DFT results

Q: What does DFT (PBEsol) give for Ga2Mg2O5 (No. 194) (keeping the Mg2In2O5 lattice) (remark: doubtful)?
A: The hole effective mass (harmonic mean over directions) is 4.096 m_e.

Task: estimate the HSE12s result for C10H14N4O3 (No. 2) (pressure: 2 GPa) (remark: doubtful).
Answer: hole effective mass (harmonic mean over directions) 5.947 m_e

Task: estimate the HSE06 hybrid DFT result for BiIrS (No. 198) ([001] axis strained by -3.6%, remaining dimensions unchanged) (remark: doubtful).
Answer: hole effective mass (harmonic mean over directions) 0.356 m_e

Task: estimate the r2SCAN+D4 result for C18H10Cl2O2S2 (No. 2) (pressure: 3 GPa) (remark: doubtful).
Answer: hole effective mass (harmonic mean over directions) 3.098 m_e

Q: What does r2SCAN meta-GGA give for Pb3SnMgTe5 (R3m) (-3% uniaxial strain along [11-20], other dimensions held)?
A: The hole effective mass (harmonic mean over directions) is 0.128 m_e, the total energy per atom referenced to zero strain is 7.175 meV/atom and the uniaxial stress (+ tensile, − compressive) is -2.404 GPa.

Q: What does DFT (PBEsol) give for GaAl3Se6 (No. 8)?
A: The hole effective mass (harmonic mean over directions) is 0.464 m_e.

Q: What does DFT (PBEsol) give for tetragonal GaAgS2?
A: The hole effective mass (harmonic mean over directions) is 0.352 m_e, the G_Hill is 21.45 GPa, the Hill-averaged Young's modulus is 58.56 GPa, the elastic stiffness coefficient c11 is 93.70 GPa, the elastic stiffness coefficient c12 is 64.95 GPa and the elastic stiffness coefficient c13 is 62.34 GPa.
When it is measured, the shear modulus is 19 GPa, the Young's modulus is 52 GPa, the C11 is 87.9 GPa (chalcopyrite, Brillouin scattering), the C12 is 58.4 GPa (chalcopyrite, Brillouin scattering) and the C13 is 59.2 GPa (chalcopyrite, Brillouin scattering).

Q: What does GAM give for Ba2OTe (No. 129) (-3% isotropic strain within the (001) plane)?
A: The hole effective mass (harmonic mean over directions) is 0.491 m_e, the median optical excitation energy is 5.033 eV, the total energy per atom referenced to zero strain is 19.19 meV/atom and the mean in-plane normal stress in the tension-positive convention is -3.043 GPa.

Task: estimate the DFT (PBEsol) result for CuAuK2Se2 (No. 12).
Answer: hole effective mass (harmonic mean over directions) 0.357 m_e

Task: estimate the HSEsol result for Ta4Ru2NiPdSn4 (I-4) (remark: doubtful).
Answer: hole effective mass (harmonic mean over directions) 0.550 m_e

Task: estimate the DFT (PBEsol) result for anatase (TiO2).
Answer: hole effective mass (harmonic mean over directions) 1.418 m_e
In the lab, it shows a hole mass of 0.8 m_e (anatase, 298 K).

Q: What does rev-vdW-DF2 give for AuCN (No. 183) (remark: doubtful)?
A: The hole effective mass (harmonic mean over directions) is 0.521 m_e.

Q: What does r2SCAN meta-GGA give for Ga2CuAsS2 (No. 119)?
A: The hole effective mass (harmonic mean over directions) is 0.251 m_e.

Q: What does r2SCAN+D3(BJ) give for HgB2C8N8 (No. 164) (remark: doubtful)?
A: The hole effective mass (harmonic mean over directions) is 3.502 m_e.

Task: estimate the DFT-LDA result for MnCa2Br6 (No. 148) (remark: doubtful).
Answer: hole effective mass (harmonic mean over directions) 3.550 m_e

Q: What does r2SCAN meta-GGA give for GaB3NPAs2 (No. 8)?
A: The hole effective mass (harmonic mean over directions) is 0.283 m_e and the median optical excitation energy is 5.556 eV.

Task: estimate the SCAN result for Pb4BaSe5 (No. 71) (remark: doubtful).
Answer: hole effective mass (harmonic mean over directions) 0.265 m_e

Task: estimate the DFT (PBEsol) result for CaSnC2O6 (R-3) (+1.5% biaxial strain in the (0001) plane).
Answer: hole effective mass (harmonic mean over directions) 2.366 m_e, total energy per atom referenced to zero strain 1.849 meV/atom and mean in-plane normal stress in the tension-positive convention 1.573 GPa

Task: estimate the r2SCAN+D3(BJ) result for Sc2Bi2Sb2Te9 (Cm) (at 2 GPa).
Answer: hole effective mass (harmonic mean over directions) 0.188 m_e

Task: estimate the r2SCAN meta-GGA result for InTlPt4Hf4Sb2 (No. 82).
Answer: hole effective mass (harmonic mean over directions) 0.386 m_e and median optical excitation energy 3.425 eV

Q: What does rMGGAC give for AlGaSe2 (No. 187)?
A: The hole effective mass (harmonic mean over directions) is 0.589 m_e and the median optical excitation energy is 6.151 eV.

Q: What does r2SCAN meta-GGA give for InLu3O6 (No. 148) (remark: doubtful)?
A: The hole effective mass (harmonic mean over directions) is 2.668 m_e.

Task: estimate the TASK result for MoW2Se4Te2 (No. 156) (-0.75% isotropic strain within the (0001) plane).
Answer: hole effective mass (harmonic mean over directions) 0.737 m_e

Task: estimate the DFT (PBEsol) result for Li3AsSSe3 (No. 8).
Answer: hole effective mass (harmonic mean over directions) 0.969 m_e